We ran PET-OMat-S (machine-learned potential) on the (10-10) surface of C14 Co2Ta (slab thickness = 8.3 Å) and found that its surface energy is 2.6 J/m2.
When the (001) surface of rock-salt AlAs (space group Fm-3m) (slab thickness = 10.5 Å) is calculated with r²SCAN, the surface energy is 0.4 J/m2.
We ran GGA-PBEsol on the (10-10) surface of hexagonal RhB (slab thickness = 5.8 Å) and found that its surface energy is 2.7 J/m2.
When the (110) surface of B1 CdO (slab thickness = 11.7 Å) is calculated with revPBE (remark: doubtful: it includes the strain energy of another functional's geometry), the surface energy is 1.0 J/m2. When CdO (Fm-3m) is measured, the mean surface energy is 0.5 J/m² (rough surface enthalpy from heat of dissolution of powder, heat of solution calorimetry).
When the (110) surface of Nb4Ta2C3 (space group C2/m) (slab thickness = 11.9 Å) is calculated with PET-OMAD-S (machine-learned potential), the surface energy is 3.0 J/m2.
When the (11-20) surface of Al2InCaAs (space group P3m1) (slab thickness = 8.8 Å) is calculated with PET-OMat-S (machine-learned potential), the surface energy is 0.4 J/m2.
We ran EAM (force field) on the (11-20) surface of AgPt (space group P-6m2) (slab thickness = 8.4 Å) and found that its surface energy is 1.8 J/m2.
When the (11-20) surface of NbTaN (space group P3m1) (slab thickness = 4.6 Å) is calculated with PET-OMAD-S (machine-learned potential), the surface energy is 2.8 J/m2.
When the (10-10) surface of NiAs-type CuSn (space group P63/mmc) (slab thickness = 3.5 Å) is calculated with WC (remark: doubtful: it includes the strain energy of another functional's geometry), the surface energy is 1.0 J/m2.
We ran rev-vdW-DF2 on the (10-10) surface of hcp Hf (space group P63/mmc) (10.9 Å film) (remark: doubtful: it includes the strain energy of another functional's geometry) and found that its surface energy is 2.1 J/m2.
When the (100) surface of WHf3O8 (space group Cmmm) (slab thickness = 6.8 Å) is calculated with LDA (remark: doubtful: it includes the strain energy of another functional's geometry), the surface energy is 1.2 J/m2.
We ran GGA-PBE on the (11-20) surface of In2PAs (space group P3m1) (8.6 Å film) and found that its surface energy is 0.4 J/m2.
We ran GGA-PBE on the (11-20) surface of RuMo (space group P-6m2) (slab thickness = 6.8 Å) (remark: doubtful: it includes the strain energy of another functional's geometry) and found that its surface energy is 2.6 J/m2.
We ran GGA-PBE on the (010) surface of black orthorhombic PbCsI3 (slab thickness = 7.3 Å) and found that its surface energy is 0.1 J/m2.
We ran GGA-PBEsol on the (110) surface of TiZrN2 (space group P4/mmm) (slab thickness = 8.9 Å) (remark: doubtful: it includes the strain energy of another functional's geometry) and found that its surface energy is 1.5 J/m2.
We ran r²SCAN on the (11-20) surface of PbFCl (space group P63/mmc) (slab thickness = 6.4 Å) and found that its surface energy is 0.4 J/m2.